Simulation summary

When F-43m AlAs containing 6.8×10²⁰ cm⁻³ of Ge_As defects (3.12% of As sites) (periodic dopants in charge state q = 0, undoped lattice parameters from r2SCAN, w/o SOC) is calculated with HSE06 on r2SCAN geometries (remark: this method missed its lab check), the computed bandgap shift upon doping, measured between the host-like band edges is -0.164 eV.
We ran harmonic transition-state theory on r2SCAN+rVV10//rev-vdW-DF2 on Al(CH3)2Cl* ⟶ Al(CH3)Cl* + CH3* on Al/Sc-terminated Al3Sc(111) with a N(CH3)2 areal density of 4.3 per nm² (surface cell area 1.16 nm²) (remark: the same calculation in rev-vdW-DF2 missed its lab check on clean surfaces' barriers; the surface itself rearranges; the layer rearranges into a higher form than its reference, and a lower one may exist; an adsorbed state may be short-lived; the saddle has no imaginary mode on a rigid slab; may be too fast, as any rise to the separated fragments isn't counted) and found that its log10 of the rate constant of the forward reaction in s⁻¹ at 200 °C is -10.7, its log10 of the rate constant of the forward reaction in s⁻¹ at 300 °C is -6.8 and its log10 of the rate constant of the forward reaction in s⁻¹ at 400 °C is -4.1.
When free-standing TiO2 in the rutile structure (P42/mnm, (110) slab, thickness = 6 cation layers) (p(2×1), clean surfaces, 1 substitutional Al at Ti sites with 1 F at O sites per 38 Å² cell, dopants in the surface cation layer) is calculated with one-shot HSE06 on r2SCAN+rVV10 orbitals and geometries (remark: the same calculation in r2SCAN+rVV10 missed its lab check), the dopant segregation energy referenced to the central layers of the film (negative values favour segregation) is -0.088 eV per Al.
We ran r2SCAN on a freestanding 1.25-nm-thick (0001)-oriented thin film of palladium silicide (Pd2Si) [P-62m, no. 189] (7 layers of atoms, each face ending in palladium and silicon, cut 1.75 Å above the Pd/Si layer beneath) and found that its relaxed d_1,2 (top layer = 1) is 1.581 Å, its relaxed d_2,3 (top layer = 1) is 1.788 Å and its relaxed d_3,4 (top layer = 1) is 1.743 Å.
We ran r2SCAN on an In atom (with a share of the trapped electrons; neighbours O at 2.11, 2.15 and 2.17 Å; nearest metal In at 2.71 Å; 2.01 Å from the defect) at an O vacancy with one H 3.7 Å away (charge -1; as H on metal; the missing O was bonded to 2 In and 1 Ga; the metals nearest to the vacant site are In at 2.0 Å, In at 2.0 Å, In at 3.4 Å, In at 3.4 Å and In at 3.5 Å) in non-crystalline In-Ga oxide of metal composition In:Ga = 3:1 (remark: a learned potential made the glass; metals trap two of the electrons, and in HSE06 such forms are almost never as stable as charge +1) and found that its change in s-orbital occupation in the atomic sphere relative to the same atom in the defect-free structure is 0.22.
When an adsorbed Pd monomer on the clean (0001) surface of beta-Si3N4 (adsorbed without reacting with the surface) is calculated with PBEsol (remark: the same calculation in r2SCAN+rVV10 missed its lab check; the surface is metastable, as it has a lower form), the single-atom adsorption strength relative to the gas-phase atom (higher = more strongly bound) is 4.52 eV.
We ran rev-vdW-DF2 on the band of the Si-O stretch of O bonded to Hf and Si (mixed with the Hf-O stretch of O bonded to Hf and Si; one mode per cell) at the reacting site before the step O-Hf(OMe)3* + H2S → O-Hf(OMe)2(SH)* + MeOH (earlier: Hf(OMe)4 monomer binds at O-H and loses OMe as MeOH) on α-cristobalite SiO2(101) slab bearing 4.9 single silanols (≡Si-OH) per square nanometer of surface (cell area 1.6 nm²) (remark: not checked against measurements) and found that its IR intensity per cell with the field normal to the surface is 450 km/mol.
When an O atom (bonded to 3 Ga; 3.57 Å from the defect) at an O vacancy (charge 0; the missing O was bonded to 2 In and 2 Ga; nearest metals In at 1.9 Å, Ga at 1.9 Å, Ga at 2.4 Å, In at 2.4 Å and In at 3.6 Å) in amorphous In-Ga-Zn oxide (In:Ga:Zn = 2:3:1) is calculated with LAK on r2SCAN geometries (remark: such values missed their lab check; a learned potential made the glass), the C_Q(¹⁷O) is 4.07 MHz.
We ran LAK on r2SCAN geometries on an In atom (bonded to 6 O; 3.78 Å from the defect) at an O vacancy (charge 0; the missing O was bonded to 4 In; nearest metals In at 1.9 Å, In at 1.9 Å, In at 2.3 Å, In at 2.4 Å and In at 3.8 Å) in non-crystalline In-Zn oxide of metal composition In:Zn = 5:1 (remark: such values missed their lab check, which had only other elements; a learned potential made the glass; it may ionize in a larger cell; the sign means little, as η is near 1) and found that its C_Q(¹¹⁵In) is -153 MHz.
We ran r2SCAN on NbAl3 [I4/mmm] (D022 structure, in uniaxial strain normal to (100), lateral lattice held) and found that its lowest phonon frequency at 12% tensile strain (small-supercell wavevectors, translational modes excluded, negative if imaginary) is 2.72 THz.
We ran r2SCAN+rVV10 on a free-standing (101) film of 6 cation layers cut from anatase (I41/amd) TiO2 (2×1 cell, bare, doped with 2 Lu for Ti and 1 O vacancy per 39 Å² cell, dopants in the middle layers) (remark: not checked against measurements) and found that its solution energy (taking up bixbyite Lu2O3 and giving off rutile TiO2) is 1.093 eV per Lu and its magnitude of the doping-induced change in the vacuum-level step is 0.51 eV.
We ran r2SCAN+rVV10 on a shorted parallel-plate capacitor made of (0001)-oriented WZ Al0.67Sc0.33N and (111)-oriented, titanium-terminated TiN electrodes (8 cation planes thick, ordered alloy with zigzag chains of the rarer cation, rock-salt TiN strained to fit the film, abrupt single-domain model, with Ta in place of the metal of the electrode's first plane at its top interface, polarized away from the top interface, at the interface that the polarization points toward) (remark: not checked against measurements; the electrode is strained by up to 5.6%; an electrode reconstructed) and found that its interfacial Sc–Ti contact density (Sc in the film, Ti in the electrode) is 25.3 per nm², its shortest contact distance between film Sc and electrode Ti atoms is 2.79 Å, its average Sc(film)–Ti(electrode) contact distance is 3.66 Å, its interfacial Al–Ti contact density (Al in the film, Ti in the electrode) is 21.7 per nm², its shortest contact distance between film Al and electrode Ti atoms is 2.96 Å and its average Al(film)–Ti(electrode) contact distance is 2.99 Å.
When a Si atom (in Cl5Si2; bonded to 3 Cl and Si) of reacted Si2Cl6 (split into Cl5Si2 (on As) and Cl (on Ga)) on pristine GaAs (110) facet (surface coverage 0.74 nm⁻²) is calculated with HSE06 ΔSCF on r2SCAN+rVV10 geometries (remark: not checked against measurements; other products may be lower), the Si 2p3/2 CLS vs. the Si site with 3 Cl and one Si as bonded neighbors in gas-phase Si2Cl6 is -1.32 eV.
When a single Ru adatom at a close-packed step on vicinal Ag(100) is calculated with r2SCAN+rVV10 (remark: this method missed its lab check on barriers; the adatom is metastable, as it's lower once it enters or rearranges the surface), the diffusion barrier for hops on the terrace above the step is 0.722 eV, the diffusion barrier for hopping along the lower step edge is 0.457 eV, the downhill hopping barrier across the step, from the upper edge is 1.091 eV, the Ehrlich–Schwöbel barrier via hopping (saddle-point energy at the step minus that on the terrace) is 0.399 eV, the step-descent barrier by exchange, from the upper step edge is 0.318 eV and the excess energy of the exchange-descent transition state over the terrace-diffusion transition state is -0.374 eV.
We ran r2SCAN+rVV10 on the etch step CF4(g) → CF3 (on 3 W) + F (on 1 W) (CF4 breaking its C-F bond) on adsorbate-free WC(0001) ending in a top layer of W (0.88 nm² surface cell) (remark: not checked against measurements) and found that its reactant adsorption energy before reaction (negative means binding) is -0.23 eV, its ΔE_rxn (separated reactants → product) is -1.35 eV and its energy change for the same dissociation on going from isolated reactants to the most stable product identified (whose bonding need not match the equation) is -1.87 eV.
We ran RPBE//rev-vdW-DF2 on CCCHCCF adsorbed on the Al/Cu-terminated (101) surface of θ-CuAl2 (remark: the same calculation in rev-vdW-DF2 missed its lab check) and found that its formation energy taking CH4(g), HF(g) and H2(g) as reference states is 10.13 eV.
We ran ωB97M-V//ωB97X-D3(BJ) on the gas-phase dissociation YCl2(OSiMe3)⁻ → YCl(OSiMe3) + Cl⁻ (remark: not checked against measurements) and found that its 0 K dissociation energy is 2.89 eV.
We ran r2SCAN+rVV10//rev-vdW-DF2 on the reaction Mo(N(CH3)2)4* + O* → Mo(CH3NCH2)(N(CH3)2)3* + OH* on Mo(321) precovered with 10.8 O per nm² (surface cell area 1.67 nm²) (remark: the same calculation in rev-vdW-DF2 missed its lab check on clean surfaces' barriers; the layer rearranges into a higher form than its reference, and a lower one may exist; the clean surface's cell may differ in width) and found that its difference in gas-referenced transition-state energy between the covered and clean surfaces (covered − clean) is 2.16 eV.
We ran ωB97M-V//ωB97X-D3(BJ) on an intermediate of the gas-phase oxidative addition Rh(hfac)(CO) + HCl → RhH(hfac)Cl(CO) (singlet, with both the old and the new bonds; hfac: hexafluoroacetylacetonate) (remark: not checked against measurements) and found that its relative enthalpy ΔH at 298 K (isolated reactants taken as zero) is -66.1 kJ mol⁻¹.
When a Cu substitutional on Ce in ceria (CeO2) [Fm-3m] is calculated with HSE06 (remark: this charge state isn't settled), the shortest Cu–O separation, defect charge +1 is 1.95 Å, the displacement of Cu from the lattice site in charge state +1 is 1.04 Å, the shortest Cu–O separation, defect charge -1 is 1.83 Å, the displacement of Cu from the lattice site in charge state -1 is 1.17 Å, the shortest Cu–O separation, defect charge -2 is 1.95 Å and the displacement of Cu from the lattice site in charge state -2 is 1.06 Å.
We ran r2SCAN on Ta on Hf's site near the interface of amorphous HfO2 on amorphous SiO2 (0.1 Å into the amorphous HfO2 from interface 2, at a site bonded to 7 O) (remark: one site in one model; a metastable level in HSE06; the glass itself may hold the carrier; includes a wider rearrangement of the stack; the same calculation in HSE06 missed its lab check) and found that its Fermi level above the amorphous HfO2 VBM at which charge states +1 and 0 have equal formation energy is 3.61 eV.
When a regular Hf-O bond near the interface of HfO2-covered Ge(001) (1.8 Å into the amorphous HfO2 from interface 1, the upper (001) face of Ge against HfO2, total charge 0, reaction: Hf-O + H2 → Hf-H + H-O) is calculated with HSE06 (remark: one path at one site in one model; an end point may not be fully relaxed; not checked against measurements), the initial-state energy relative to the isolated neutral site and gas-phase H2 is 0.33 eV and the energy of the final state with respect to the neutral site plus free H2 is 1.31 eV.
We ran HSE06 (partly with r2SCAN force constants) + T-matrix on an interstitial Fe atom (Fe_i) in 3C-silicon carbide (charge state 0, 2 unpaired spins) (remark: not checked against measurements; leaves out scattering by the defect's spin or reorientation; from a small supercell, whose images affect the defect strongly) and found that its f_res,min from the phonon scattering phase shifts, sharp or broad resonance is 4.7 THz.
When BaSnO3 [Pm-3m] (cubic perovskite structure, in tension along [100], other stresses relaxed) is calculated with PBEsol (remark: past the first instability in r2SCAN), the true tensile stress σ at ε = 22.5% is 19.7 GPa, the true tensile stress σ at ε = 25% is 19.6 GPa, the true tensile stress σ at ε = 27.5% is 19.3 GPa and the true tensile stress σ at ε = 30% is 18.9 GPa.